Computed values

Calculations on Ag3 K1 S2 Se2 Zr1 (Cmm2, orthorhombic) ((001)-plane biaxial strain: +1%) with HSE06 yield a d_max from Se to its first coordination shell of 2.760 Å and a (001) out-of-plane strain of -0.727 %. Calculations on S2 Se2 Ti1 Zr1 (P2/m, monoclinic) ((100)-plane biaxial strain: -0.75%) with HSE06+D3 yield a d_max from Se to its first coordination shell of 2.654 Å and a (100) out-of-plane strain of 0.330 %. Calculations on Sb6TeSe3 (Pm) (+2.4% biaxial strain in the (100) plane) with r²SCAN yield a d_max from Se to its first coordination shell of 3.912 Å and a (100) out-of-plane strain of -1.199 %. Calculations on Se1 Sn2 Te2 (Cmc2₁, orthorhombic) with GGA-PBEsol yield a d_max from Se to its first coordination shell of 2.998 Å. With HSE06, we obtain for Cu2HfSSe2 (C2/m) (-2.4% uniaxial strain along [010]) a d_max from Se to its first coordination shell of 2.878 Å and an average strain perpendicular to the loading direction of 0.650 %. Calculations on Y4SeTe5 (C2/m) (-1.2% biaxial strain in the (010) plane) with r²SCAN yield a d_max from Se to its first coordination shell of 3.059 Å and a (010) out-of-plane strain of 0.626 %. Calculations on S2 Se2 Sn2 Te2 Ti1 (C2/m, monoclinic) ((100)-plane biaxial strain: -1%) with r2SCAN+D3(BJ) yield a d_max from Se to its first coordination shell of 2.712 Å and a (100) out-of-plane strain of 1.102 %. With r²SCAN, we obtain for Cs2SnPbSe6 (P1) (-2% biaxial strain in the (001) plane) a d_max from Se to its first coordination shell of 2.798 Å. Calculations on orthorhombic SnSe (Pnma, orthorhombic) with r2SCAN+rVV10 yield a d_max from Se to its first coordination shell of 2.775 Å. Calculations on MoSe2 (C2/m) (at 1 GPa) with r2SCAN+rVV10 yield a d_max from Se to its first coordination shell of 2.632 Å and a relative volume change of -2.817 %. With HSE06, we obtain for LiCuGeSe3 (P1) a d_max from Se to its first coordination shell of 2.608 Å. Calculations on BaAg2GeS3Se (P21) (-2% biaxial strain in the (100) plane) with HSE06 yield a d_max from Se to its first coordination shell of 2.917 Å and a (100) out-of-plane strain of 3.206 %. Calculations on Ag2 Mg1 Se4 Te1 (Imma, orthorhombic) ((010)-plane biaxial strain: +0.5%) with r²SCAN yield a d_max from Se to its first coordination shell of 2.910 Å and a (010) out-of-plane strain of -0.534 %. With r2SCAN+D3(BJ), we obtain for Mo2 Se6 Ta1 (Cm, monoclinic) ((001)-plane biaxial strain: -2.4%) a d_max from Se to its first coordination shell of 2.562 Å and a (001) out-of-plane strain of 1.327 %. With rev-vdW-DF2, we obtain for Se3Te2 (Cc) (+1.2% biaxial strain in the (001) plane) a d_max from Se to its first coordination shell of 2.641 Å and a (001) out-of-plane strain of -0.388 %. With r2SCAN+D3(BJ), we obtain for Hf1 S4 Se4 Ti2 Zr1 (C2/m, monoclinic) (4 GPa) a d_max from Se to its first coordination shell of 2.633 Å and a relative volume change of -8.519 %.